Computed values

With r2SCAN+rVV10, we obtain for WSe2 (tungsten diselenide) in P63/mmc (2H polytype, pure shear stress on the (0001) plane in the [2-1-10] direction) a gap between the layers (at 7.9% shear strain) of 3.336 Å, a gap between the layers (at 8.8% shear strain) of 3.349 Å and a gap between the layers (at 10.5% shear strain) of 3.371 Å.